ZrSc3N3 [I-43m] / r2SCAN / atomic volume: 13.3 Å^3/atom
Pd3Au4 [Immm] / r2SCAN+rVV10 / atomic volume: 16.1 Å^3/atom
ZnMg2Te3 [Cc] / r2SCANh / atomic volume: 31.9 Å^3/atom
TiGe11N16 [Pm] / r2SCANh / atomic volume: 12.4 Å^3/atom
Mg2TeI2 [R-3m] / r2SCAN+rVV10 / atomic volume: 31.0 Å^3/atom
chalcopyrite SnMgAs2 [I-42d] / r2SCAN / atomic volume: 27.6 Å^3/atom
Ca5Sb2Te2 [C2/m] / r2SCAN+rVV10 / atomic volume: 36.2 Å^3/atom
Eu2Mo2O7 [Fd-3m] / r2SCAN / atomic volume: 13.0 Å^3/atom